Mg1 Se2 Zn1 in R3m, No. 160, +2.4% biaxial strain in the (10-10) plane | LDA | calculated band gap: 1.3 eV